rock-salt NbC (#225) / DFT-r2SCAN / C44: 176.4 GPa / ν_VRH: 0.225 / polycrystalline longitudinal elastic wave velocity v_l: 8.758 km/s / shear sound speed (polycrystalline): 5.219 km/s / Debye temperature from elastic constants: 767.6 K [experimental value: C44 = 150 GPa (rock salt, single crystal), Poisson's ratio = 0.22 (cubic, 293 K), Debye temperature = 761 K (calorimetric, per gram-atom basis, average or preferred value, low-temperature heat capacity)]
Hf8Ru3Pt (P4/mmm) / PET-OMat-S (machine-learned potential) / C44: 61.31 GPa / ν_VRH: 0.315 / polycrystalline longitudinal elastic wave velocity v_l: 4.083 km/s / shear sound speed (polycrystalline): 2.120 km/s / Debye temperature from elastic constants: 265.5 K
MgHg2STe2 (#156) / SG4 / C44: 11.31 GPa / ν_VRH: 0.356 / polycrystalline longitudinal elastic wave velocity v_l: 3.058 km/s / shear sound speed (polycrystalline): 1.446 km/s / Debye temperature from elastic constants: 155.2 K
SrLiAs (#194) / PET-OMAD-S (machine-learned potential) / C44: 34.98 GPa / ν_VRH: 0.178 / polycrystalline longitudinal elastic wave velocity v_l: 4.531 km/s / shear sound speed (polycrystalline): 2.836 km/s / Debye temperature from elastic constants: 326.7 K